Computed values

oxygen vacancy in 1:4:1 amorphous In-Ga-Zn oxide (In:Ga:Zn cation ratio), 174-atom cell, configuration 8, Fermi energy at the conduction band edge, ½O2 reference | HISS (remark: a learned potential made the glass; not checked against measurements) | formation energy at the most stable site (charge +2): 3.76 eV | formation energy at the most stable site (charge 0): 2.90 eV
Sn on Ga's site with added H near the interface of amorphous Al2O3 on amorphous InGa3Zn2O8, 6.3 Å into the amorphous InGa3Zn2O8 from interface 1 | HSE06 (remark: one site in one model; one charge is only metastable; the glass itself may hold the carrier; includes a wider rearrangement of the stack; its depth differs with its charge; this method missed its lab check) | transition level above valence band of amorphous InGa3Zn2O8 (+2/0): 3.37 eV
Ge–Si oxidation reaction between HO2⁻ and the GeH(GeH3)(SiH3)–SiH3 molecular cluster model of SiGe in aqueous solution, reactants plus 3 explicit H2O, etchant conc. 1 M, multistep oxidative route | ωB97M-V/SMD//B3LYP-D4 (remark: this method missed its lab check; no saddle was found, so a constrained structure stands in for it) | Gibbs energy of the second transition state relative to the separated reactants (Ge-Si breaks, 25 °C): 12.7 kJ/mol
wurtzite Al0.67Sc0.33N(0001) film sandwiched between two Al(111) electrodes under short-circuit boundary conditions, 8 cation planes thick, ordered alloy with zigzag chains of the rarer cation, fcc Al strained to fit the film, abrupt single-domain model, with 1/3 O added for each outermost cation at its top interface, polarized toward the top interface, planes counted from the interface that the polarization points away from | r2SCAN+rVV10 (remark: not checked against measurements; an electrode reconstructed) | density of states at the Fermi level in cation plane 1: 0.024 per eV per cation | density of states at the Fermi level in cation plane 2: 0.0028 per eV per cation | density of states at the Fermi level in cation plane 3: 0.00051 per eV per cation | density of states at the Fermi level in cation plane 4: 0.00010 per eV per cation | density of states at the Fermi level in cation plane 5: 0.00016 per eV per cation | density of states at the Fermi level in cation plane 6: 0.00081 per eV per cation
CH2OH on Si-terminated RhSi(011) in the MnP structure, indexed with b < a < c | r2SCAN+rVV10//rev-vdW-DF2 (remark: the same calculation in rev-vdW-DF2 missed its lab check) | formation energy (against CH4(g), H2O(g) and H2(g)): 0.91 eV
unsupported 6-cation-layer (001) slab cleaved from ferroelectric o-Hf0.5Zr0.5O2 (Pca21), [001] polar axis, Hf and Zr on alternating atomic planes, adsorption of 4 H2O per face plus transfer of 1 H⁺ from the positive to the negative face in each 26 Å² cell | r2SCAN+rVV10 (remark: not checked against measurements) | change from the bulk in the spacing between cation layers 1 and 2 (counted from the polarization's positive face): -0.3 % | change from the bulk in the spacing between cation layers 2 and 3 (counted from the polarization's positive face): -0.5 % | change from the bulk in the spacing between cation layers 3 and 4 (counted from the polarization's positive face): -0.2 % | change from the bulk in the spacing between cation layers 4 and 5 (counted from the polarization's positive face): 0.1 % | change from the bulk in the spacing between cation layers 5 and 6 (counted from the polarization's positive face): -0.8 %
an isolated pair of neutral Sc and Cr atoms, lowest electronic state found, spin-unrestricted | scalar-relativistic r2SCAN | net number of unpaired spins (0.2 Å apart): 1 | net number of unpaired spins (0.25 Å apart): 1 | net number of unpaired spins (0.3 Å apart): 1 | net number of unpaired spins (0.35 Å apart): 1 | net number of unpaired spins (0.4 Å apart): 1 | net number of unpaired spins (0.45 Å apart): 1
restructured bare (001) surface of monoclinic HfO2 following exchange of 5.7 oxygen atoms per nm² for 2 Cl apiece, periodic surface cell, 1.05 nm² in area | rev-vdW-DF2//r2SCAN+rVV10 (remark: a rebuilt layer, which a real surface needn't reach) | shift of the vacuum level from the unmodified surface (against the potential deep in the slab): 0.36 eV
gaseous CoOCl2⁻, quintet, anion of: dichlorooxocobalt | ωB97X-D3(BJ) | Co-O distance: 1.644 Å | Co-Cl distance (center to ligand): 2.231 Å | Cl-Co-Cl angle: 116 degrees | Cl-Co-O angle: 122 degrees
amorphous phase of In-Ga-Zn-O with 5:1:3 cation stoichiometry, In atom (with a share of the trapped electrons; neighbours O at 2.15, 2.16, 2.35 and 2.35 Å; nearest metal Zn at 2.96 Å; 1.63 Å from the defect) at an O vacancy holding one H (charge -1; as H on metal; the missing O was bonded to 1 Ga and 2 Zn; nearest metals In at 1.6 Å, In at 1.8 Å, Zn at 1.9 Å, Zn at 3.5 Å and In at 3.6 Å) | LAK ΔSCF on r2SCAN geometries (remark: not checked against measurements; a learned potential made the glass; it may ionize in a larger cell; metals trap two of the electrons, and in HSE06 such forms are almost never as stable as charge +1; without the cell's charged background, about 0.2 eV higher per unit of positive charge) | core-level In 3d binding-energy shift (relative to its element's mean in the defect-free film): -0.41 eV
amorphous InGaZnO4 of low density (5.53 g/cm³), O atom (bonded to 2 In, 1 Ga and 1 Zn; 2.94 Å from the defect) at an O vacancy holding two H (charge +2; as one H on metal and a hydroxyl; the missing O was bonded to 2 In and 2 Zn; nearest metals In at 1.9 Å, In at 2.1 Å, Zn at 2.4 Å, Zn at 3.1 Å and Ga at 3.6 Å) | r²SCAN (remark: not checked against measurements; a learned potential made the glass; without the cell's charged background, about 0.2 eV higher per unit of positive charge; with the core hole its sign may differ) | initial-state O 1s binding-energy shift (relative to its element's mean in the defect-free film): 0.75 eV | initial-state O 1s binding-energy shift (relative to the same atom without the defect): 0.35 eV
one He atom on free-standing monolayer h-BN with a six-atom hole (one ring) whose 6 rim atoms each carry one H | transition-state theory on r2SCAN+rVV10 (remark: not checked against measurements; rough, by a factor of ten or more; no tunnelling) | log10 of the rate of crossing the barrier through the sheet in s⁻¹ (per opening, from the gas at 1 bar, 25 °C): -1.7 | log10 of the prefactor for crossing the barrier through the sheet in s⁻¹ (per opening, from the gas at 1 bar, 25 °C): 6.6 | log10 of the rate of crossing the barrier through the sheet in s⁻¹ (per opening, from the gas at 1 bar, 400 °C): 3.2 | log10 of the prefactor for crossing the barrier through the sheet in s⁻¹ (per opening, from the gas at 1 bar, 400 °C): 6.9